Calculated properties

r²SCAN gives the (111) surface of Mn3SbN (space group P-4m2) an E_vac − E_F of 4.5 eV.

r²SCAN predicts that the YMgPt2 (111) surface (space group Fm-3m) has an E_vac − E_F of 3.7 eV.